Computed values

According to r²SCAN, Sr<sub>2</sub>ZnSnO<sub>5</sub> (Cmc2<sub>1</sub>, No. 36) has a formation energy of -2.35 eV per atom.

According to r2SCAN+U, Cs<sub>2</sub>TlFeF<sub>6</sub> (Fm-3m, No. 225) has a formation energy of -2.73 eV per atom.

At the r2SCAN+U level, MnH2CPO6 (C2/m) shows a formation energy of -1.81 eV per atom.

According to r²SCAN, vanadium mononitride (VN) (I4<sub>1</sub>md, No. 109) has a formation energy of -1.33 eV per atom. When VN (Fm-3m) is measured, the formation enthalpy is -52 kcal/mol (298 K).

At the r²SCAN level, Tl<sub>2</sub>CaO<sub>4</sub> (Cmcm, No. 63) shows a formation energy of -1.49 eV per atom.

According to r²SCAN, ScAl3C3 (P63/mmc) has a formation energy of -0.49 eV per atom.

According to r²SCAN, lutetium pyrogermanate (Lu<sub>2</sub>Ge<sub>2</sub>O<sub>7</sub>) (C2/m, No. 12) has a formation energy of -2.81 eV per atom.

According to r2SCAN+U, Ba<sub>2</sub>LaWO<sub>6</sub> (C2/m, No. 12) has a formation energy of -3.06 eV per atom.

At the r2SCAN+rVV10 level, Sc<sub>2</sub>GeTe<sub>4</sub> (C2/m, No. 12) shows a formation energy of -1.00 eV per atom.

At the r2SCAN+rVV10 level, α-cesium antimony chloride (P-3m1, No. 164) shows a formation energy of -1.72 eV per atom.

At the r²SCAN level, potassium magnesium carbonate (K<sub>2</sub>Mg(CO<sub>3</sub>)<sub>2</sub>) (R-3m, No. 166) shows a formation energy of -2.06 eV per atom.

According to r²SCAN, Sr<sub>4</sub>Bi<sub>6</sub>O<sub>19</sub> (I23, No. 197) has a formation energy of -1.58 eV per atom.

According to r2SCAN+rVV10, Ba<sub>5</sub>P<sub>2</sub>OS (Cmc2<sub>1</sub>, No. 36) has a formation energy of -1.85 eV per atom.

At the r²SCAN level, CaZn2N2 (P-3m1) shows a formation energy of -0.55 eV per atom.

According to r2SCAN+rVV10, Na<sub>3</sub>TlBr<sub>6</sub> (P2<sub>1</sub>/c, No. 14) has a formation energy of -1.29 eV per atom.

At the r2SCAN+U level, NaMnGe2O6 (C2/c) shows a formation energy of -1.99 eV per atom.

According to r2SCAN+rVV10, defect chalcopyrite CdAl<sub>2</sub>Te<sub>4</sub> has a formation energy of -0.55 eV per atom.

At the r2SCAN+rVV10 level, Cs<sub>3</sub>Y<sub>2</sub>Br<sub>9</sub> (R-3c, No. 167) shows a formation energy of -2.17 eV per atom.

At the r²SCAN level, Y<sub>5</sub>Ge<sub>4</sub> (Cmce, No. 64) shows a formation energy of -0.99 eV per atom.

At the r²SCAN level, TKPP (K<sub>4</sub>P<sub>2</sub>O<sub>7</sub>) (P6<sub>3</sub>/mmc, No. 194) shows a formation energy of -2.42 eV per atom. As measured, K4P2O7 (phase not stated) has a formation enthalpy of -3202 kJ/mol.

According to r2SCAN+rVV10, Ag<sub>2</sub>MgP<sub>2</sub>S<sub>6</sub> (C2/c, No. 15) has a formation energy of -0.57 eV per atom.

According to r²SCAN, Ca4GdO(BO3)3 (Cm) has a formation energy of -3.22 eV per atom.

At the r²SCAN level, KLiSi<sub>2</sub>O<sub>5</sub> (P2<sub>1</sub>, No. 4) shows a formation energy of -2.80 eV per atom.

According to r²SCAN, TaPd (P4/nmm, No. 129) has a formation energy of -0.37 eV per atom.

At the r2SCAN+rVV10 level, SbSeS<sub>5</sub> (P1, No. 1) shows a formation energy of -0.01 eV per atom.

At the r2SCAN+rVV10 level, TiMoTe<sub>3</sub>F (P3m1, No. 156) shows a formation energy of -1.00 eV per atom.

At the r²SCAN level, strontium disulfate (SrS<sub>2</sub>O<sub>7</sub>) (P-1, No. 2) shows a formation energy of -1.92 eV per atom.

According to r²SCAN, YPtAs (P6<sub>3</sub>/mmc, No. 194) has a formation energy of -1.38 eV per atom.

According to r²SCAN, Zr<sub>2</sub>CN (R-3m, No. 166) has a formation energy of -1.53 eV per atom.

At the r²SCAN level, Ag<sub>6</sub>RhF<sub>12</sub> (R-3, No. 148) shows a formation energy of -1.41 eV per atom.

At the r²SCAN level, CsMn<sub>2</sub>P<sub>2</sub> (I4/mmm, No. 139) shows a formation energy of -0.68 eV per atom.

At the r2SCAN+U level, NiSn(PO4)2 (P21/m) shows a formation energy of -2.15 eV per atom.